First-principles data

Calculations on the reaction Al(OCH3)* + F* + Si(CH3)3(OCH3)(g) → Al(OCH3)2* + SiF(CH3)3(g) at a top Al atom (originally bonded to 3 N and 3 F) on AlN (0001) slab carrying 0.75 F per top Al (simulation cell with a 1.33 nm² cross-section parallel to the surface) with rev-vdW-DF2//r²SCAN+rVV10 (remark: not checked against measurements; a state may be metastable; the polar slab has an unscreened field) yield a reaction energy of the ligand's uptake of -0.58 eV.
Calculations on a neutral S atom on Ge's site in bare Ge(001)-(2×1) surface, biaxial strain −3.0% (cell cross-section 1.20 nm² parallel to the surface) with RPBE//r²SCAN+rVV10 (remark: r2SCAN+rVV10 missed its lab check) yield a segregation energy from the ninth atomic layer to the top atomic layer (negative if favourable) of -2.66 eV, a segregation energy from the ninth atomic layer to the second atomic layer (negative if favourable) of -1.57 eV, a segregation energy from the ninth atomic layer to the third atomic layer (under a dimer row) (negative if favourable) of -1.30 eV, a segregation energy from the ninth atomic layer to the fourth atomic layer (between the dimer rows) (negative if favourable) of -0.61 eV and a segregation energy from the ninth atomic layer to the sixth atomic layer (negative if favourable) of -0.14 eV.
With r²SCAN+rVV10//rev-vdW-DF2, we obtain for the reaction H2O2* → 2 OH* on Ir(111) precovered with 7.8 Cl per nm² (1.03 nm² cell) (remark: not checked against measurements; the layer rearranges into a higher form than its reference, and a lower one may exist; the search may have missed a lower arrangement of the layer) a reaction energy (each species adsorbed separately) of -1.91 eV.
With ωB97M-V/SMD//B3LYP-D4, we obtain for the HF-mediated aqueous cleavage, with H3O⁺, of the Si-Si bond of SiF2-Si on a cage edge, in a ten-atom silicon cluster model capped with H mimicking a (100) face (3 additional explicit water molecules, 1 M preassociated etchant, associative pathway) (remark: this method missed its lab check; no saddle was found, so a constrained structure stands in for it) a Gibbs energy of the second transition state relative to the separated reactants (Si-Si breaks, 25 °C) of 91.4 kJ/mol.
Calculations on an ordered monolayer of the carboxylic acid C7H6O2 (R-COOH → RCOO* + ½ H2, R = phenyl) on pristine Pd(111) (packing density 5.09 molecules/nm², 2 per supercell) with BEEF-vdW on rev-vdW-DF2 geometries (remark: this kind of calculation missed its lab check; r2SCAN+rVV10's magnetism here may be an artefact; such changes were mostly too negative; without spin, though the layer may be magnetic) yield a change in work function on coating of -1.43 eV.
Calculations on the ligand transfer F* + Al(CH3)3 → CH3* + AlF(CH3)2, which hands CH3 to a top La atom (originally bonded to 9 F; already with 2 CH3 in place of as many F) on LaF3(0001) (1.33 nm² cell) with r²SCAN+rVV10 yield a zero-point correction to the activation barrier (from the adsorbed state) of 0.01 eV, a zero-point correction to the transition-state energy (relative to the separated reactants) of 0.07 eV and a zero-point correction to the adsorption energy before reaction of 0.06 eV.
With r2SCAN, we obtain for Si on Ga's site next to Zn on Ga's site in wurtzite GaN [P63mc] (in its lowest form at each charge) (remark: not checked against measurements) a relaxation volume (charge 0) of -4.0 Å³, a slope of the formation energy with tensile biaxial strain in the (001) plane (charge 0) of 71 meV/%, a slope of the formation energy with tensile strain under uniaxial stress along [100] (charge 0, minimum over orientations) of 17 meV/% and a slope of the formation energy with tensile strain under uniaxial stress along [100] (charge 0, maximum over orientations) of 28 meV/%.
With r2SCAN, we obtain for an O atom (bonded to 1 Ga and 2 Zn; 3.86 Å from the defect) at interstitial H (charge -1; as H on metal; nearest metals Ga at 1.6 Å, In at 1.9 Å, Zn at 2.7 Å, Zn at 3.0 Å and Ga at 3.2 Å) in amorphous 2:1:3 indium-gallium-zinc oxide (remark: such values missed their lab check; a learned potential made the glass; usually not the lowest form at this charge) a quadrupole coupling C_Q of ¹⁷O of 3.55 MHz and a field-gradient asymmetry η of 0.37.
With rev-vdW-DF2, we obtain for the reaction MoH2Cp2* → MoH2(cyclo[CCHCHCHCH])(Cp)* + H* on Mo/Si-terminated tetragonal MoSi2(110) (remark: this method missed its lab check) an activation barrier from the adsorbed reactant of 0.43 eV and an energy of the transition state relative to the gas-phase reactant of -2.40 eV.
With r²SCAN on HSE06 geometries, we obtain for Cr on Ti's site in tetragonal SrTiO3 [I4/mcm] (charge 0, spin 1, about C1 symmetry, nucleus: O with 1 Cr at 1.81 Å, 1 Ti at 2.12 Å and 2 Sr at 2.63 to 2.67 Å, 1.81 Å from the atom with the most spin) (remark: some of the distortion may be the host's own; in a test radical the isotropic part was over 25% off the all-electron value) an isotropic ¹⁷O hyperfine coupling a of 1.28 MHz and an axial ¹⁷O hyperfine coupling b (A∥ = a + 2b) of -6.74 MHz.
With PBE0-D3(BJ) on r²SCAN+rVV10 geometries, we obtain for the reaction S-S + H2 → S-H + H-S of one molecule with one S-S bond in amorphous-phase GeS2 (lowest among the bonds of this kind examined) (remark: the same calculation in r2SCAN+rVV10 missed its lab check on reaction energies; a learned potential made the glass) a reaction energy (from the free gas and the empty glass, negative if favourable) of -1.30 eV.
Calculations on an In-for-Hf substitution paired with the Cu interstitial in monoclinic HfO2 [P2_1/c] (charge +2, atom: O with 1 Cu at 1.82 Å, 2 Hf at 2.15 to 2.22 Å and 1 In at 2.27 Å, 1.8 Å from the defect) with r2SCAN yield a Bader charge of O (ground state) of -1.14 e and a change in the Bader charge of O (from the perfect crystal) of 0.16 e.
With LDA, we obtain for layered hexagonal (held flat) Al0.75Sc0.25N with As on 4.17% of the anion sites (stress-free, one quasi-random Al36Sc12N46As2 cell) (remark: not checked against measurements) an energy relative to the wurtzite phase of 161.0 meV per formula unit.
Calculations on CHCCHCH(O)CC* dissociation into CHCCHCHO* and C2* on Rh(100) with rev-vdW-DF2 (remark: not checked against measurements) yield a reaction energy (each species adsorbed separately) of 0.10 eV.
Calculations on gaseous MnCp(C2H4)(CO)2⁻ (doublet, in loosely held pieces, anion of: dicarbonyl(cyclopentadienyl)(ethylene)manganese) with PBE0-D3(BJ)//ωB97X-D3(BJ) yield an electronic energy of the quartet relative to the doublet of 0.01 eV.
With HISS, we obtain for a regular Si-Si bond site with chlorine added near the interface between SiO2 and a (001)-oriented Si substrate (model 2) (z = 1.9 Å into Si, with z = 0 at interface 1) (remark: one site in one model; the defect moves or rebonds away from this site; includes a wider rearrangement of the stack; its rebonding leaves an atom further out short of a bond; the same calculation in HSE06 missed its lab check) a transition level above valence band of Si (+1/0) of 0.54 eV.